Simulation summary

HfNiSi (F-43m), -3% biaxial strain in the (001) plane by PBEsol → orientationally averaged effective hole mass (harmonic average) 0.650 mₑ, E(ε) − E(0) 30.76 meV per atom, average in-plane normal stress (+ tensile, − compressive) -10.86 GPa